Simulation summary

As measured, FeSi2 (Cmce) has a bulk modulus of 243.5 GPa.
Task: estimate the r2SCAN result for FeSi2 (space group Cmce).
Answer: slope of ω(P) for the highest-energy phonon 4.4 cm-1/GPa, mode gamma of the highest-energy phonon 1.64, smallest Gruneisen parameter of phonon modes at 50 cm-1 and above 0.95 and B 196 GPa

Task: estimate the r2SCAN result for Sr5Ge3 (space group I4/mcm).
Answer: slope of ω(P) for the highest-energy phonon 8.0 cm-1/GPa, mode gamma of the highest-energy phonon 1.29, smallest Gruneisen parameter of phonon modes at 50 cm-1 and above 0.1 and B 32 GPa

Q: What does r2SCAN give for Ti5CN4 (space group R-3m, No. 166)?
A: The slope of ω(P) for the highest-energy phonon is 3.0 cm-1/GPa, the mode gamma of the highest-energy phonon is 1.30, the smallest Gruneisen parameter of phonon modes at 50 cm-1 and above is 1.28 and the B is 289 GPa.

Task: estimate the r2SCAN result for Ta4CN (space group C2/m, No. 12).
Answer: slope of ω(P) for the highest-energy phonon 3.0 cm-1/GPa, mode gamma of the highest-energy phonon 1.26, smallest Gruneisen parameter of phonon modes at 50 cm-1 and above 1.0 and B 280 GPa

Task: estimate the r2SCAN result for double perovskite Sr2InSbO6.
Answer: slope of ω(P) for the highest-energy phonon 7.3 cm-1/GPa, mode gamma of the highest-energy phonon 1.52, smallest Gruneisen parameter of phonon modes at 50 cm-1 and above 0.77 and B 153 GPa

Task: estimate the r2SCAN+U result for manganic phosphate (MnPO4) (space group Pnma, No. 62).
Answer: slope of ω(P) for the highest-energy phonon 5.1 cm-1/GPa, mode gamma of the highest-energy phonon 0.21, smallest Gruneisen parameter of phonon modes at 50 cm-1 and above -1.66 and B 49 GPa

Task: estimate the r2SCAN+rVV10 result for InSb2Se3 (space group P-3m1, No. 164).
Answer: slope of ω(P) for the highest-energy phonon -0.4 cm-1/GPa, mode gamma of the highest-energy phonon -0.04, smallest Gruneisen parameter of phonon modes at 50 cm-1 and above -0.19 and B 25 GPa

Task: estimate the r2SCAN result for Zr3TiN4 (space group R-3m, No. 166).
Answer: slope of ω(P) for the highest-energy phonon 3.4 cm-1/GPa, mode gamma of the highest-energy phonon 1.71, smallest Gruneisen parameter of phonon modes at 50 cm-1 and above 1.45 and B 265 GPa

Task: estimate the r2SCAN result for CoV2S4 (space group C2/m, No. 12).
Answer: slope of ω(P) for the highest-energy phonon 2.8 cm-1/GPa, mode gamma of the highest-energy phonon 0.57, smallest Gruneisen parameter of phonon modes at 50 cm-1 and above 0.57 and B 80 GPa

Task: estimate the r2SCAN result for SrNi2Si (space group Pmmn, No. 59).
Answer: slope of ω(P) for the highest-energy phonon 6.4 cm-1/GPa, mode gamma of the highest-energy phonon 1.23, smallest Gruneisen parameter of phonon modes at 50 cm-1 and above 0.49 and B 76 GPa

Task: estimate the r2SCAN result for cerium oxytelluride (Ce2O2Te) (space group I4/mmm, No. 139).
Answer: slope of ω(P) for the highest-energy phonon 5.4 cm-1/GPa, mode gamma of the highest-energy phonon 0.89, smallest Gruneisen parameter of phonon modes at 50 cm-1 and above 0.4 and B 69 GPa

Q: What does r2SCAN give for Mn4GaAl (space group P-1, No. 2)?
A: The slope of ω(P) for the highest-energy phonon is 5.2 cm-1/GPa, the mode gamma of the highest-energy phonon is 1.37, the smallest Gruneisen parameter of phonon modes at 50 cm-1 and above is 1.1 and the B is 84 GPa.

Q: What does r2SCAN+U give for Ce2SeF4 (space group R-3m, No. 166)?
A: The slope of ω(P) for the highest-energy phonon is 6.0 cm-1/GPa, the mode gamma of the highest-energy phonon is 1.67, the smallest Gruneisen parameter of phonon modes at 50 cm-1 and above is 0.19 and the B is 100 GPa.

Task: estimate the r2SCAN result for GaAl2N3 (space group Cm, No. 8).
Answer: slope of ω(P) for the highest-energy phonon 4.2 cm-1/GPa, mode gamma of the highest-energy phonon 1.10, smallest Gruneisen parameter of phonon modes at 50 cm-1 and above -0.1 and B 207 GPa

Task: estimate the r2SCAN result for lithium dysprosium double tungstate (LiDyW2O8) (space group P2/c, No. 13).
Answer: slope of ω(P) for the highest-energy phonon 4.1 cm-1/GPa, mode gamma of the highest-energy phonon 0.35 and B 80 GPa

Q: What does r2SCAN+rVV10 give for CuSe2O5 (space group C2/c)?
A: The slope of ω(P) for the highest-energy phonon is 1.9 cm-1/GPa, the mode gamma of the highest-energy phonon is 0.06, the smallest Gruneisen parameter of phonon modes at 50 cm-1 and above is -0.7 and the B is 30 GPa.

Q: What does r2SCAN+U give for Mn2VO6 (space group P42/mnm)?
A: The slope of ω(P) for the highest-energy phonon is 6.4 cm-1/GPa, the mode gamma of the highest-energy phonon is 1.99, the smallest Gruneisen parameter of phonon modes at 50 cm-1 and above is -4.1 and the B is 235 GPa.

Task: estimate the r2SCAN result for LaRhIn5 (space group P4/mmm, No. 123).
Answer: slope of ω(P) for the highest-energy phonon 5.4 cm-1/GPa, mode gamma of the highest-energy phonon 2.20, smallest Gruneisen parameter of phonon modes at 50 cm-1 and above 1.0 and B 73 GPa

Task: estimate the r2SCAN result for Zn2GaPN4 (space group I-4, No. 82).
Answer: slope of ω(P) for the highest-energy phonon 4.8 cm-1/GPa, mode gamma of the highest-energy phonon 1.09, smallest Gruneisen parameter of phonon modes at 50 cm-1 and above 0.54 and B 200 GPa

Q: What does r2SCAN+U give for YMoO3 (space group Pnma)?
A: The slope of ω(P) for the highest-energy phonon is 3.9 cm-1/GPa, the mode gamma of the highest-energy phonon is 1.05, the smallest Gruneisen parameter of phonon modes at 50 cm-1 and above is -0.1 and the B is 181 GPa.

Task: estimate the r2SCAN result for Mn2GaAl (space group Pmmm).
Answer: slope of ω(P) for the highest-energy phonon 5.8 cm-1/GPa, mode gamma of the highest-energy phonon 1.90, smallest Gruneisen parameter of phonon modes at 50 cm-1 and above 1.53 and B 100 GPa

Task: estimate the r2SCAN result for TaRu3 (space group I4/mmm, No. 139).
Answer: slope of ω(P) for the highest-energy phonon 1.8 cm-1/GPa, mode gamma of the highest-energy phonon 2.44, smallest Gruneisen parameter of phonon modes at 50 cm-1 and above 2.01 and B 294 GPa

Task: estimate the r2SCAN result for Lu3BiO3 (space group C2/m, No. 12).
Answer: slope of ω(P) for the highest-energy phonon 6.0 cm-1/GPa, mode gamma of the highest-energy phonon 1.20, smallest Gruneisen parameter of phonon modes at 50 cm-1 and above 0.4 and B 111 GPa

Task: estimate the r2SCAN result for ErAgPb (space group P-62m, No. 189).
Answer: slope of ω(P) for the highest-energy phonon 3.8 cm-1/GPa, mode gamma of the highest-energy phonon 2.10, smallest Gruneisen parameter of phonon modes at 50 cm-1 and above 1.6 and B 76 GPa

Q: What does r2SCAN give for Mg2Cu (space group Fddd)?
A: The slope of ω(P) for the highest-energy phonon is 5.6 cm-1/GPa, the mode gamma of the highest-energy phonon is 1.27, the smallest Gruneisen parameter of phonon modes at 50 cm-1 and above is 0.9 and the B is 62 GPa.

Q: What does r2SCAN give for beta-yttrium trialuminide?
A: The slope of ω(P) for the highest-energy phonon is 2.5 cm-1/GPa, the mode gamma of the highest-energy phonon is 0.59, the smallest Gruneisen parameter of phonon modes at 50 cm-1 and above is 0.59 and the B is 75 GPa.

Measurements on Hf (hcp, P63/mmc) find a bulk modulus of 109 GPa.
Task: estimate the r2SCAN result for hafnium (Hf) (space group P6/mmm, No. 191).
Answer: slope of ω(P) for the highest-energy phonon 1.2 cm-1/GPa, mode gamma of the highest-energy phonon 1.20, smallest Gruneisen parameter of phonon modes at 50 cm-1 and above 0.4 and B 112 GPa

As measured, Bi2S3 (Pnma) has a bulk modulus of 36.6 GPa.
Task: estimate the r2SCAN+rVV10 result for stibnite-type bismuth trisulfide.
Answer: slope of ω(P) for the highest-energy phonon 1.9 cm-1/GPa, mode gamma of the highest-energy phonon 0.21, smallest Gruneisen parameter of phonon modes at 50 cm-1 and above -0.35 and B 34 GPa

Q: What does r2SCAN give for hexagonal HfRuP?
A: The slope of ω(P) for the highest-energy phonon is 2.9 cm-1/GPa, the mode gamma of the highest-energy phonon is 1.84, the smallest Gruneisen parameter of phonon modes at 50 cm-1 and above is 1.68 and the B is 233 GPa.

Q: What does r2SCAN give for Al2MoO6 (space group P4_2/mnm, No. 136)?
A: The slope of ω(P) for the highest-energy phonon is 4.4 cm-1/GPa, the mode gamma of the highest-energy phonon is 1.16, the smallest Gruneisen parameter of phonon modes at 50 cm-1 and above is -3.3 and the B is 232 GPa.

Task: estimate the r2SCAN result for manganese carbodiimide (MnCN2) (space group R-3m, No. 166).
Answer: slope of ω(P) for the highest-energy phonon 6.6 cm-1/GPa, mode gamma of the highest-energy phonon 0.30, smallest Gruneisen parameter of phonon modes at 50 cm-1 and above -0.38 and B 93 GPa

Q: What does r2SCAN give for Ca4GeSi (space group R-3m, No. 166)?
A: The slope of ω(P) for the highest-energy phonon is 8.6 cm-1/GPa, the mode gamma of the highest-energy phonon is 1.40, the smallest Gruneisen parameter of phonon modes at 50 cm-1 and above is 0.3 and the B is 39 GPa.